Simulation summary

crystal, space group, system, theory, computed Eg [eV]
SnSi2, #119, biaxially strained by +1% in the (001) plane, GLLB-SC, 0.5
GeZr2S3Se3, #156, -, HSE06 hybrid DFT, 0.5